Calculated properties

monoclinic Cu$_{2}$Al$_{2}$STe$_{3}$ (C2); DD-r²SCANH; calculated E$_{gap}$ 2.19 eV
wurtzite magnesium selenide, biaxial ε$_{∥}$ = +1.2%, (11$\bar{2}$0) plane; r²SCAN; strain along the (11$\bar{2}$0) plane normal -1.153 %
Sr2SCl2 (P-3m1); CAM-B3LYP; calculated E$_{g}$^dir 8.107 eV
monoclinic LaAlTe$_{2}$ (Pm); PBEsol; average volume per atom 28.1 Å³ per atom
tetragonal HfAu$_{2}$Cu (P4/mmm); mBEEF; density of states within about 0.2 eV of the Fermi energy 0.653 states/eV per atom; average Fermi velocity 4.809 10⁵ m/s
orthorhombic GaAl$_{2}$P$_{3}$ (Imm2), at 4 GPa; LDA; average volume per atom 19.3 Å³ per atom
CaGeTe2 (R-3m), at 1 GPa; PET-OMat-S (machine-learned potential); average volume per atom 29.6 Å³ per atom
rhombohedral NaScCu$_{2}$Cl$_{6}$ (R$\bar{3}$); BEEF-vdW (remark: doubtful); average electron effective mass 3.60 m_e
TaRh2Cu (Fm-3m); r²SCAN; ΔH$_{f}$ -0.49 eV/atom
monoclinic Cs$_{2}$BaCd$_{2}$Se$_{4}$ (C2/m), +1.2% strain applied along the [100] axis; PBEsol; ε(0) 10.9
monoclinic Y$_{10}$PN (P2/m); HSE06; average volume per atom 29.3 Å³ per atom
MgZr3Cu2NiAl2 (Amm2); r²SCAN; average volume per atom 16.8 Å³ per atom